First-principles data

Compound & Symmetry & Case & Theory & Remark & Result & observed \\
\hline
2H-silicon carbide & P6$_{3}$mc & Br$_{C}$ defect, site fraction 1/36 & PBEsol & - & calculated largest energy gap near the Fermi level 1.662 eV; calculated HOMO-LUMO gap 0.000 eV & undoped SiC (2H, P63mc): band gap 3.2 eV \\
Au3Cu3Ga & P63/m & (10-10) surface, 12.5 Å film & rMS-RPBEl & doubtful: it includes the strain energy of another functional's geometry & surface energy per unit area 0.99 J/m² & - \\
1:2 ordered perovskite barium magnesium tantalate & - & Hf$_{Ta}$ defect, site fraction 1/6 & PBEsol & - & calculated largest energy gap near the Fermi level 3.415 eV; calculated HOMO-LUMO gap 0.000 eV & - \\
Ta4Rh5In & P4/mmm & (110) surface, 8.1 Å film & TM & - & density of states within about 0.2 eV of the Fermi energy 0.848 states/eV per atom & - \\
GaGeMn & I4/mmm & V$_{Ga}^{0}$ defect, 30 atoms per supercell, pure elements as reference & MACE-MPA-0 (machine-learned potential) & - & formation energy 1.52 eV & - \\
Au$_{3}$CuMg$_{2}$ & Cmmm & - & r²SCAN & - & formation energy per atom -0.44 eV/atom & - \\
AgCrSrTe$_{3}$ & P2$_{1}$/m & (010) surface, film thickness 8.4 Å & HSE06 & - & magnetization M 0.50 μB per atom & - \\
Ba$_{2}$FeO$_{6}$Ru & Fm$\bar{3}$m & Ir$_{Fe}$ defect, site fraction 1/4 & vdW-DF-C09 & not the ground state; doubtful: it includes the strain energy of another functional's geometry & energy of substitution 1.95 eV & - \\
Ir$_{2}$NiO$_{6}$ & P4$_{2}$/mnm & (001) surface, film thickness 18.5 Å & HSE06 & doubtful: it includes the strain energy of another functional's geometry & surface energy per unit area 1.77 J/m² & - \\
CoCu$_{5}$Ni$_{2}$ & Pm & Ni$_{Co}^{0}$ defect, 32 atoms per supercell, pure elements as reference & HSE06 & doubtful: it includes the strain energy of another functional's geometry & formation energy -0.05 eV & - \\
NbPtS$_{6}$Sn & P3m1 & Al$_{Pt}$ defect, site fraction 1/4 & HSE06 & - & density of states within about 0.4 eV of the Fermi energy 0.340 states/eV per atom & - \\
GeN$_{3}$Ti$_{4}$ & P6$_{3}$/mmc & C$_{N}$ defect (site 1 of 2), x_C = 16.7% & HSE06 & - & density of states within about 0.4 eV of the Fermi energy 0.314 states/eV per atom & - \\